crystal  symmetry  case  theory  E_f [eV]
NbW2TiSi4  Pmm2, No. 25  neutral V_W (next to 6 Si, 4 Ti and 2 W), 32-atom cell, from the pure elements  DFT-r2SCAN  1.46